DFT results

gas-phase silylation TS for InCl$_3$ + SiH$_4$ → In(SiH$_3$)Cl$_2$ + HCl, singlet path by ωB97X-D3(BJ) -> bond-breaking In···Cl distance 2.55 Å, breaking-bond In-Cl MBO 0.54, bond-breaking H···Si distance 1.91 Å, breaking-bond H-Si MBO 0.31, length of the forming In–Si bond 2.70 Å, Mayer bond order of the developing indium–silicon bond 0.58
gaseous InCl2(OPh) by PBE0-D3(BJ) -> coordination bond length In-Cl, central atom to ligand 2.292 Å, coordination bond length In-O, central atom to ligand 1.974 Å, central In atomic charge from intrinsic atomic orbitals 1.16 e, q$_{Bader}$(In), central atom 1.71 e
gaseous [InCl2(NH2)]2 by PBE0-D3(BJ) -> coordination bond length In-Cl, central atom to ligand 2.320 Å, coordination bond length In-N, central atom to ligand 2.184 Å, central In atomic charge from intrinsic atomic orbitals 1.04 e, q$_{Bader}$(In), central atom 1.67 e, intramolecular distance between the two central atoms 3.238 Å
gaseous InCl2I by PBE0-D3(BJ) -> coordination bond length In-Cl, central atom to ligand 2.303 Å, coordination bond length In-I, central atom to ligand 2.619 Å, central In atomic charge from intrinsic atomic orbitals 0.85 e, q$_{Bader}$(In), central atom 1.46 e